First-principles data

one Ta atom on free-standing monolayer 1H-MoS2 with one S vacancy in the upper face, at 2% biaxial tension by rev-vdW-DF2 on r2SCAN+rVV10 geometries (remark: the same calculation in r2SCAN+rVV10 missed its lab check) -> adsorption energy at the most stable site, relative to the isolated atom (positive = bound) 6.47 eV, transition-state energy relative to the isolated atom, for passage through the sheet -3.60 eV, ΔE at the most stable site, relative to an adatom on the defect-free sheet -2.98 eV, energy change from an adatom on the pristine sheet to the transition state for crossing the sheet -0.10 eV
GaN (gallium nitride), Si(Ga)–Be(Ga), charge 0, atom: N with 1 Si at 1.75 Å, 2 Ga at 1.98 Å and 1 Be at 2.02 Å, 1.8 Å from the defect by PBEsol ΔSCF on r2SCAN geometries (remark: such values missed their lab check) -> ΔBE(N 1s) vs. defect-free bulk -0.01 eV
hydroxylated anatase TiO2(001) at a terminal OH coverage of 4.7 nm⁻², surface Ti atom (bonded to 5 O, and to N of the adsorbate; 1.5 Å below the adsorbate-free surface's top heavy atom) beside intact adsorbed SiMe2(NMe2)2, adsorbed at an areal density of 0.78/nm² by PBEsol ΔSCF on r2SCAN+rVV10 geometries (remark: its lab check passed, but had no case like this; the real surface's full reconstruction is left out; its calibration, in a metal, may not carry over; at best metastable, as a reacted form is lower; less sure, as electrons probably drifted into a level that the hole pulls down; less sure for a transition metal in a compound) -> Ti 2p3/2 core-level binding energy (CLBE, from the surface's pre-adsorption vacuum level, aligned to one measured peak) 462.89 eV
Ga2O3 in the amorphous phase, O atom (neighbours Ga at 1.88 Å (which has 4 O), Ga at 1.91 Å (3 O), Ga at 1.95 Å (4 O); 2.7 Å from the defect) at an O vacancy holding one H (charge 0; as H on metal; the missing O was bonded to 3 Ga; nearest metals Ga at 1.9 Å, Ga at 2.1 Å, Ga at 2.1 Å, Ga at 3.1 Å and Ga at 3.6 Å) by HSE06 on r2SCAN geometries (remark: a learned potential made the glass; this form is never the stable one in HSE06) -> s-projected atomic spin population (PAW sphere) 0.015 electrons, p-electron spin moment of the atom within its PAW sphere 0.038 electrons
one F atom on free-standing monolayer 1H-WSe2 with one Se vacancy in the upper face, at the transition state for passing through by r2SCAN+rVV10 (remark: bonds of the sheet break open) -> net spin magnetisation 1 Bohr magnetons
Sc_Ti in the outermost plane of the mixed Si/Ti-terminated C54-TiSi2(131) surface, axis convention a < b < c by r2SCAN+rVV10 on rescaled rev-vdW-DF2 geometries (remark: the same calculation in rev-vdW-DF2 missed its lab check on pure metals) -> E_sub (Sc replacing Ti, solid Sc and Ti as references) -0.48 eV, E_seg (vs. equivalent site 4.6 Å deep, negative when this site is preferred) -1.29 eV
nitrided SiO2 on the 4H-SiC{0001} faces, C atom (bonded to 4 Si at 1.81 to 1.87 Å; 2.8 Å from the defect's centre; 1.5 Å into the 4H-SiC from the interface at the Si face (0001) of 4H-SiC) at interstitial H (charge -1; 0.7 Å into the amorphous SiO2 from the interface at the Si face (0001) of 4H-SiC) in a stack by PBEsol ΔSCF on HSE06 geometries (remark: atoms' shifts narrowly missed their lab check; one small model of the interface) -> C 1s core-level shift relative to the same atom in the defect-free structure 0.32 eV, initial-state part of the defect-induced C 1s BE shift (same atom, with vs. without the defect) 0.35 eV, screening part of the defect-induced C 1s core-level shift (same atom, with vs. without the defect) -0.03 eV
charge-compensated Tm-doped HfO2, space group Pbcn (No. 60), 6.25% cation-site doping, 1.56% of O sites vacant, unstressed, disorder represented by a single Hf30Tm2O63 quasirandom cell by r2SCAN+rVV10 -> average effective coordination number of Tm 5.4, mean bond length at Tm sites 2.199 angstrom, average effective coordination number of Hf 5.7, mean bond length at Hf sites 2.078 angstrom, average effective coordination number of O 2.9, mean bond length at O sites 2.083 angstrom
amorphous InGaZnO_x (In/Ga/Zn molar ratio 4/1/1), Ga atom (bonded to 5 O; 3.26 Å from the defect) at an O vacancy holding one H (charge +1; as H on metal; the missing O was bonded to 3 In and 1 Zn; nearest metals In at 2.2 Å, In at 2.3 Å, Zn at 2.5 Å, In at 2.6 Å and Ga at 3.3 Å) by HSE06 on r2SCAN geometries (remark: such values missed their lab check; a learned potential made the glass; the sign means little, as η is near 1) -> quadrupole interaction constant C_Q of the ⁷¹Ga nucleus -16.4 MHz
cubic Sc2O3, Mg(Sc)–F(O), charge q = 0, host site Sc (CN 6, d(Sc–O) = 2.12 Å) by r2SCAN -> mean Bader charge on 2 O atoms at 3.2 Å from the defect centre -1.38 e, mean Bader charge on 2 O atoms at 3.5 Å from the defect centre -1.38 e, mean Bader charge on 2 Sc atoms at 4.0 Å from the defect centre 2.07 e, QTAIM charge of a single O atom 4.9 Å away from the defect centre -1.37 e
gallium zinc oxide (amorphous, 1 Ga per 5 Zn), O atom (bonded to 4 Zn at 1.92 to 2.00 Å) (the higher in coupling of 2 such), defect-free, melt-quenched sample 7 by r2SCAN with semicore states (remark: such values missed their lab check; a learned potential made the glass) -> ¹⁷O quadrupole coupling constant (C_Q) 4.06 MHz
an O vacancy in amorphous In-Ga-Zn oxide (In:Ga:Zn = 1:4:1), 174-atom sample no. 5 by HISS + transition-state theory with r2SCAN prefactors (remark: a learned potential made the glass; not checked against measurements) -> log10 of the defect diffusion coefficient in cm²/s for charge state +2 at 100 °C -24.6, log10 of the defect diffusion coefficient in cm²/s for charge state +2 at 200 °C -19.4, log10 of the defect diffusion coefficient in cm²/s for charge state +2 at 300 °C -16.0, log10 of the defect diffusion coefficient in cm²/s for charge state +2 at 400 °C -13.7
amorphous InGaZnO_x (In/Ga/Zn molar ratio 10/1/1), O atom (neighbours In at 2.13 Å (which has 4 O), In at 2.21 Å (5 O), In at 2.38 Å (6 O), In at 2.40 Å (5 O); 2.5 Å from the defect) at an O vacancy (charge +2; the missing O was bonded to 4 In; nearest metals In at 2.3 Å, In at 2.5 Å, In at 2.5 Å, In at 3.1 Å and In at 3.6 Å) by LAK with a full core hole on r2SCAN geometries (remark: such values missed their lab check; a learned potential made the glass) -> oxygen K-edge absorption threshold shift ΔE relative to the same atom in the absence of the defect -0.11 eV, shift in the center of gravity of the O K-edge absorption relative to the same atom without the defect -0.31 eV
reaction Al(dmap)Cl2* → AlCl2* + dmap* on Al/Cu-terminated η2-CuAl(001) (axes b < c < a), dmap: 1-dimethylamino-2-propoxide by harmonic transition-state theory on r2SCAN+rVV10//rev-vdW-DF2 (remark: the same calculation in rev-vdW-DF2 missed its lab check on barriers; the surface itself rearranges; DFT didn't follow the whole path) -> log10 k_f(200 °C) in s⁻¹ 0.4, log10 k_f(300 °C) in s⁻¹ 2.7, log10 k_f(400 °C) in s⁻¹ 4.2, common logarithm of the rate constant of the back reaction in s⁻¹ per site, at 300 °C and unit coverages 7.3, log10 of the probability of reaction per surface impingement from the gas at 300 °C 0.0
amorphous InGaZnO_x (In/Ga/Zn molar ratio 2/1/3), O atom (of a hydroxyl; neighbours Zn at 2.07 Å (which has 5 O), In at 2.23 Å (6 O), In at 2.30 Å (6 O); H at 0.986 Å; 0.99 Å from the defect) at interstitial H (charge +1; as a hydroxyl; nearest metals In at 2.3 Å, Zn at 2.5 Å, In at 2.6 Å, Zn at 3.0 Å and In at 3.1 Å), broadening of 1 eV, energy axis shifted so the ZnO peak matches experiment by r2SCAN with half a core hole (remark: such values missed their lab check; a learned potential made the glass) -> O K-edge absorption onset at a cross section of 0.25 Mb 533.74 eV, centroid energy of the O K-edge absorption spectrum between 528 and 548 eV 539.69 eV, photon energy of the 1st of 2 absorption maxima at the oxygen K edge 536.1 eV, photon energy of O K-edge absorption peak 2 of 2 540.3 eV
the gas-phase insertion HfI4 + SiF2 → Hf(SiF2I)I3 by collision-limit rate theory on CCSD(T)//ωB97X-D3(BJ) (remark: the same calculation in ωB97M-V missed its lab check on rates; no saddle was found, and the real rate may be far lower; may be far slower at low pressure; the bond is only partly broken in the product) -> common logarithm of an upper bound on the second-order rate coefficient in cm³ molecule⁻¹ s⁻¹ at 100 °C in the infinite-pressure limit -9.7, common logarithm of an upper bound on the second-order rate coefficient in cm³ molecule⁻¹ s⁻¹ at 200 °C in the infinite-pressure limit -10.1, common logarithm of an upper bound on the second-order rate coefficient in cm³ molecule⁻¹ s⁻¹ at 300 °C in the infinite-pressure limit -10.6, common logarithm of an upper bound on the second-order rate coefficient in cm³ molecule⁻¹ s⁻¹ at 400 °C in the infinite-pressure limit -11.0
TiSi (titanium silicide) (Pnma, No. 62), yttrium diffusion via vacancies, replacing titanium, paired with a titanium vacancy, axes b < c < a, rich limits from the pure elements or spontaneous vacancy formation, competing compounds not considered by PBEsol on r2SCAN geometries (remark: the same calculation in r2SCAN missed its lab check; diffusion in real samples may be far faster) -> activation energy of diffusion with equilibrium vacancies, Ti-rich 6.71 eV, activation energy of diffusion with equilibrium vacancies, Si-rich 5.00 eV
bare Au(111) substrate, ordered monolayer of the carboxylic acid C3H6O2 (R-COOH → RCOO* + ½ H2, R = ethyl), 5.49 molecules per square nanometre, with 2 in the computational cell by rev-vdW-DF2 (remark: this kind of calculation missed its lab check; without the herringbone reconstruction) -> d_SAM (top uncoated-surface atom to top adsorbate atom, excl. H) 4.5 angstrom
wet-etch cleavage of the Hf–O bond of Hf(OH)3–OTi(OH)3 (doped/mixed HfO2 cluster model) by H2O2(aq), O–O preserved, 3 extra explicit H2O, [etchant] = 1 M, incoming ligand coordinates to the metal first by B3LYP-D4/C-PCM (remark: this method missed its lab check; the metal has fewer neighbors than in many solids, so may react far more easily than its film; the metal may hold too few waters; ωB97M-V's barriers on metals are below measured ones; forms with a further bridge, which can be much lower, were left out) -> Gibbs free energy increase at 25 °C between the two points that define the ωB97M-V barrier 47.2 kJ mol⁻¹
H2O* → OH* + H* on Mo(110) precovered with 1.7 C6H6/nm², periodic surface cell of 1.75 square nanometres by r2SCAN+rVV10//rev-vdW-DF2 (remark: not checked against measurements) -> surface reaction energy ΔE, each adsorbate in its own cell -1.53 eV
bilayer of WSiGeN4 (N-Ge-N-W-N-Si-N from the bottom) on MoSi2N4 sliding from AbBcBbA BaAcAaB to AbBcBbA CbBaBbC stacking, stacking sequence read from the bottom up, capital letters denote anions, lattice-matched by strain by rev-vdW-DF2 (remark: not checked against measurements; this method probably binds layers somewhat too strongly) -> interlayer binding energy (in AbBcBbA BaAcAaB stacking) 24.28 meV/Å², sliding barrier (out of AbBcBbA BaAcAaB stacking) 35.75 meV per unit cell, sliding barrier per area (out of AbBcBbA BaAcAaB stacking) 4.807 meV/Å², sliding barrier (out of AbBcBbA CbBaBbC stacking) 0.91 meV per unit cell
InAs (F-43m) with Pb on 6.25% of the In sites (1.1×10²¹ cm⁻³), periodic array of neutral dopants, at the undoped r2SCAN+rVV10 lattice, no spin-orbit coupling by HSE06 on r2SCAN geometries (remark: not checked against measurements; its carriers are neither clearly free nor bound) -> doping-induced shift of the lowest sublevel of the split conduction band edge (majority spin) -0.319 eV, lowest majority-spin CBM sublevel spectral weight 86 %, change in energy on doping of the second-lowest component of the split majority-spin conduction band edge 1.063 eV, majority-spin spectral weight of the second-lowest split conduction-band-edge level 12 %
(101)-oriented alpha-cristobalite SiO2 with 4.9 Q3 Si-OH surface sites per nm², band of the O-H stretch of weakly hydrogen-bonded OH bonded to Si (one mode per cell) at the reacting site after the step O-H* + SiH2I2 → O-SiH2I* + HI, slab model with a cell area of 1.6 nm² by r2SCAN+rVV10 (remark: not checked against measurements; the product may have lower forms) -> out-of-plane IR intensity per cell 130 km/mol
Mg substituting for Ni at the Σ3 (111)[1-10] symmetric tilt grain boundary in CsCl-type NiAl, 7.04 solute atoms per nm² by r2SCAN + Landauer transport (remark: this method missed its lab check on pure metals' clean boundaries; the solute changed the boundary's structure; may not be converged) -> added area-specific resistance vs. the undoped boundary 1.11 fΩ m², area-normalized resistance 1.81 fΩ m², 1 − T̄ (T̄ = mean electron transmission probability) 66.1 %, G/A (Landauer) 0.3658 ×10¹⁵ S/m²
baddeleyite-type HfO2, Ca(Hf)–Al(Hf), charge -3, atom: Ca with 7 O at 2.21 to 2.48 Å, part of the defect by PBEsol ΔSCF on r2SCAN geometries (remark: such values missed their lab check, which had only other elements) -> Ca 2p binding energy minus that of calcium substituting for hafnium in charge state -2 0.10 eV
tetragonal BaTiO3(001) thin film (space group P4mm) with platinum (001) top and bottom electrodes shorted together, 25-cation-plane film, BaO-ended, fcc Pt epitaxially strained to the film, abrupt interfaces, one polar domain, plane numbering starting at the tail of the polarization by r2SCAN+rVV10 (remark: not checked against measurements) -> mean net Bader charge on the cations of cation layer 25 1.54 e
Pb2ZrTiO6 (lead zirconium titanium oxide) (R3m, No. 160), Re(Ti) by HSE06 (remark: this charge state isn't settled) -> nearest-neighbour Re–O distance, charge state 0 2.00 angstrom, Δr(Re) from the lattice site, q = 0 0.12 angstrom, nearest-neighbour Re–O distance, charge state -1 2.00 angstrom, Δr(Re) from the lattice site, q = -1 0.13 angstrom
β-Si3N4(0001) with 6.0 NH2/nm² and 6.0 NH/nm², band of the free N-H stretch of hydrogen-bonded NH2 bonded to Hf and Si (the lower in wavenumber of 2 such; one mode per cell) at the reacting site after the step N-HfCl(NH2)2* + NH3 → N-Hf(NH2)3* + HCl (earlier: HfCl4 binds at N-H and loses Cl as HCl, then NH3 replaces the grafted group's Cl with NH2, releasing HCl (twice)), slab model with a cell area of 1.5 nm² by rev-vdW-DF2 (remark: such values missed their lab check in r2SCAN+rVV10; the product may have lower forms) -> harmonic normal-mode frequency 3365 cm^-1
polar orthorhombic (Pca21) HfO2 with Sr on 6.25% of the cation sites and W on 6.25% of the cation sites, stress-free, one quasi-random Hf28Sr2W2O64 cell, uniform polarization reversal with oxygen crossing the cation planes, through Pbcm by r2SCAN+rVV10 (remark: this method missed its lab check; real films switch at far lower fields) -> homogeneous-switching coercive field from the path's steepest slope, forward 17.5 MV/cm, backward intrinsic coercive field (maximum-slope estimate from the switching path) 17.1 MV/cm
the gas-phase protolysis In(CH3O)F2 + CH3OH → In(CH3O)2F + HF by PBE0-D3(BJ)//ωB97X-D3(BJ) -> H(products) − H(reactants) at 298 K 26.3 kJ mol⁻¹
Mn on the Mo site at the (103)[010] symmetric tilt grain boundary in C11b MoSi2, most compressed Mo substitutional site, solute coverage 1/0.99 nm⁻² by r2SCAN (remark: not checked against measurements) -> E_seg relative to a substitutional site in bulk MoSi2 (negative if bound) -0.19 eV
gallium zinc oxide (amorphous, 5 Ga per 1 Zn), O atom (of a hydroxyl; neighbours Ga at 1.89 Å (which has 4 O), Ga at 1.89 Å (3 O); H at 0.973 Å; 0.97 Å from the defect) at an O vacancy holding two H (charge +2; as one H on metal and a hydroxyl; the missing O was bonded to 3 Ga; nearest metals Ga at 1.8 Å, Ga at 2.0 Å, Ga at 2.2 Å, Ga at 3.1 Å and Zn at 3.6 Å) by r2SCAN (remark: not checked against measurements; a learned potential made the glass; without the cell's charged background, about 0.2 eV higher per unit of positive charge; with the core hole its sign may differ) -> initial-state O 1s core-level shift (CLS) from the mean O binding energy in the defect-free film 1.32 eV, initial-state O 1s core-level shift (CLS) from the same atom's binding energy in the pristine structure 1.83 eV